{"compound": "a-InGaO (In:Ga = 2:1)", "system": "O atom (bonded to 3 In and 1 Ga; 3.40 Å from the defect) at interstitial H (charge -1; as H on metal; nearest metals Ga at 1.8 Å, In at 1.8 Å, In at 2.9 Å, Ga at 3.0 Å and Ga at 3.3 Å)", "method": "r²SCAN", "remark": "such values missed their lab check; a learned potential made the glass; usually not the lowest form at this charge", "quadrupole coupling C_Q of ¹⁷O [MHz]": 3.13, "field-gradient asymmetry η": 0.57}
{"compound": "am-InGaZnO4", "system": "O atom (bonded to 2 Ga and 2 Zn; 4.00 Å from the defect) at an O vacancy holding one H (charge -1; as H on metal; the missing O was bonded to 2 In, 1 Ga and 1 Zn; nearest metals Zn at 1.6 Å, Ga at 2.2 Å, In at 2.4 Å, Ga at 3.1 Å and In at 3.3 Å)", "method": "HSE06 on r2SCAN geometries", "remark": "such values missed their lab check; a learned potential made the glass; metals trap two of the electrons, and in HSE06 such forms are almost never as stable as charge +1", "quadrupole coupling C_Q of ¹⁷O [MHz]": -1.82}
{"compound": "In-Ga-Zn oxide (amorphous, 2:1:1 metal atomic ratio)", "system": "O atom (bonded to 2 In and 1 Ga; 3.73 Å from the defect) at interstitial H (charge -1; as a hydroxyl; nearest metals Zn at 2.5 Å, Zn at 2.6 Å, Ga at 2.7 Å, In at 2.8 Å and Ga at 3.0 Å)", "method": "r²SCAN", "remark": "such values missed their lab check; a learned potential made the glass; the structure isn't a minimum in HSE06; metals trap two of the electrons, and in HSE06 such forms are almost never as stable as charge +1; includes a lasting rearrangement of the glass", "quadrupole coupling C_Q of ¹⁷O [MHz]": -4.21, "field-gradient asymmetry η": 0.87}
{"compound": "In-Ga-Zn oxide (amorphous, 5:1:3 metal atomic ratio)", "system": "O atom (bonded to 2 In and 2 Zn; 3.03 Å from the defect) at an O vacancy (charge +2; the missing O was bonded to 2 In, 1 Ga and 1 Zn; nearest metals In at 2.3 Å, In at 2.3 Å, Zn at 2.5 Å, Ga at 2.9 Å and In at 3.3 Å)", "method": "r²SCAN", "remark": "such values missed their lab check; a learned potential made the glass; the structure isn't a minimum in HSE06; includes a lasting rearrangement of the glass", "quadrupole coupling C_Q of ¹⁷O [MHz]": 1.83, "field-gradient asymmetry η": 0.17}
{"compound": "In-Ga-Zn oxide (amorphous, 3:1:1 metal atomic ratio)", "system": "O atom (bonded to 3 In; 2.85 Å from the defect) at interstitial H (charge -1; as a hydroxyl; nearest metals In at 2.7 Å, In at 2.7 Å, In at 3.0 Å, In at 3.3 Å and In at 3.5 Å)", "method": "r²SCAN", "remark": "such values missed their lab check; a learned potential made the glass; it may ionize in a larger cell; metals trap two of the electrons, and in HSE06 such forms are almost never as stable as charge +1", "quadrupole coupling C_Q of ¹⁷O [MHz]": 5.41, "field-gradient asymmetry η": 0.39}
{"compound": "amorphous In2O3", "system": "O atom (bonded to 3 In; 3.89 Å from the defect) at interstitial H (charge -1; as H on metal; nearest metals In at 1.8 Å, In at 2.0 Å, In at 3.1 Å, In at 3.4 Å and In at 3.4 Å)", "method": "HSE06 on r2SCAN geometries", "remark": "such values missed their lab check; a learned potential made the glass; usually not the lowest form at this charge; includes a lasting rearrangement of the glass", "quadrupole coupling C_Q of ¹⁷O [MHz]": 4.84}
{"compound": "amorphous In-Ga-Zn oxide (In:Ga:Zn = 1:4:1)", "system": "O atom (bonded to 3 Ga; 3.47 Å from the defect) at an O vacancy holding one H (charge +1; as H on metal; the missing O was bonded to 1 In and 2 Ga; nearest metals Ga at 1.9 Å, In at 2.5 Å, Ga at 2.9 Å, Ga at 2.9 Å and Ga at 3.3 Å)", "method": "LAK on r2SCAN geometries", "remark": "such values missed their lab check; a learned potential made the glass", "quadrupole coupling C_Q of ¹⁷O [MHz]": 4.64}
{"compound": "In-Ga-Zn oxide (amorphous, 1:3:2 metal atomic ratio)", "system": "O atom (bonded to 1 In, 1 Ga and 1 Zn at 1.80 to 2.19 Å), defect-free quenched configuration #2", "method": "HSE06 on r2SCAN geometries", "remark": "such values missed their lab check; a learned potential made the glass", "quadrupole coupling C_Q of ¹⁷O [MHz]": 5.44}
{"compound": "In-Ga-Zn oxide (amorphous, 3:2:1 metal atomic ratio)", "system": "O atom (bonded to 2 In and 2 Ga; 2.66 Å from the defect) at interstitial H (charge -1; as H on metal; nearest metals Ga at 1.8 Å, In at 2.0 Å, Zn at 2.4 Å, In at 2.5 Å and Ga at 2.8 Å)", "method": "r²SCAN", "remark": "such values missed their lab check; a learned potential made the glass; usually not the lowest form at this charge; includes a lasting rearrangement of the glass; the sign means little, as η is near 1", "quadrupole coupling C_Q of ¹⁷O [MHz]": -2.31, "field-gradient asymmetry η": 1}
{"compound": "In-Ga-Zn oxide (amorphous, 4:1:1 metal atomic ratio)", "system": "O atom (bonded to 1 In, 1 Ga and 1 Zn; 3.52 Å from the defect) at interstitial H (charge -1; as a hydroxyl; nearest metals Ga at 2.5 Å, Zn at 2.7 Å, In at 2.7 Å, Zn at 3.1 Å and In at 3.2 Å)", "method": "r²SCAN", "remark": "such values missed their lab check; a learned potential made the glass; it may ionize in a larger cell; metals trap two of the electrons, and in HSE06 such forms are almost never as stable as charge +1", "quadrupole coupling C_Q of ¹⁷O [MHz]": 3.92, "field-gradient asymmetry η": 0.57}
{"compound": "amorphous In-Ga oxide (In:Ga = 1:1)", "system": "O atom (bonded to 1 In and 2 Ga; 2.92 Å from the defect) at interstitial H (charge +1; as a hydroxyl; nearest metals In at 2.7 Å, Ga at 2.7 Å, In at 2.7 Å, Ga at 2.8 Å and In at 2.9 Å)", "method": "r²SCAN", "remark": "such values missed their lab check; a learned potential made the glass; includes a lasting rearrangement of the glass", "quadrupole coupling C_Q of ¹⁷O [MHz]": 5.41, "field-gradient asymmetry η": 0.28}
{"compound": "a-InZnO (In:Zn = 1:3)", "system": "O atom (bonded to 4 Zn; 2.38 Å from the defect) at interstitial H (charge +1; as a hydroxyl; nearest metals Zn at 2.2 Å, Zn at 2.3 Å, In at 2.7 Å, In at 2.8 Å and Zn at 2.9 Å)", "method": "r²SCAN", "remark": "such values missed their lab check; a learned potential made the glass", "quadrupole coupling C_Q of ¹⁷O [MHz]": 2.04, "field-gradient asymmetry η": 0.74}
{"compound": "In-Ga-Zn oxide (amorphous, 2:1:2 metal atomic ratio)", "system": "O atom (bonded to 2 In and 2 Zn at 1.94 to 2.23 Å), defect-free quenched configuration #4", "method": "HSE06 on r2SCAN geometries", "remark": "such values missed their lab check; a learned potential made the glass", "quadrupole coupling C_Q of ¹⁷O [MHz]": 1.71}
{"compound": "In-Ga-Zn oxide (amorphous, 3:1:2 metal atomic ratio)", "system": "O atom (bonded to 2 In, 1 Ga and 1 Zn; 2.92 Å from the defect) at an O vacancy holding two H (charge +2; as one H on metal and a hydroxyl; the missing O was bonded to 2 In, 1 Ga and 1 Zn; nearest metals In at 2.0 Å, In at 2.2 Å, Ga at 2.2 Å, Zn at 2.9 Å and Ga at 3.4 Å)", "method": "r²SCAN", "remark": "such values missed their lab check; a learned potential made the glass", "quadrupole coupling C_Q of ¹⁷O [MHz]": 3.45, "field-gradient asymmetry η": 0.50}
{"compound": "a-InZnO (In:Zn = 1:2)", "system": "O atom (bonded to 2 In and 1 Zn; to 3 In and 1 Zn without the defect; 2.16 Å from the defect) at an O vacancy (charge +2; the missing O was bonded to 3 In and 2 Zn; nearest metals Zn at 2.2 Å, In at 2.4 Å, In at 2.4 Å, Zn at 2.4 Å and In at 2.6 Å)", "method": "LAK on r2SCAN geometries", "remark": "such values missed their lab check; a learned potential made the glass", "quadrupole coupling C_Q of ¹⁷O [MHz]": 4.03}
{"compound": "a-GaZnO (Ga:Zn = 2:1)", "system": "O atom (bonded to 2 Ga and 1 Zn; 2.98 Å from the defect) at an O vacancy (charge 0; the missing O was bonded to 3 Ga; nearest metals Ga at 1.4 Å, Ga at 1.6 Å, Ga at 2.3 Å, Ga at 3.4 Å and Zn at 3.4 Å)", "method": "HSE06 on r2SCAN geometries", "remark": "such values missed their lab check; a learned potential made the glass", "quadrupole coupling C_Q of ¹⁷O [MHz]": 5.99}